{"formula": "orthorhombic La-In-Ga compound La2InGa2", "sg": "Cmmm, No. 65", "xc": "DFT (r2SCAN)", "mean Bader basin volume (La) [Å³]": 25.3, "mean Bader basin volume (In) [Å³]": 34.8, "mean Bader basin volume (Ga) [Å³]": 23.6}
{"formula": "monoclinic yttrium palladium oxide (Y4Pd2O)", "sg": "P2_1/m, No. 11", "xc": "DFT (r2SCAN)", "mean Bader basin volume (Y) [Å³]": 18.8, "mean Bader basin volume (Pd) [Å³]": 38.1, "mean Bader basin volume (O) [Å³]": 13.8}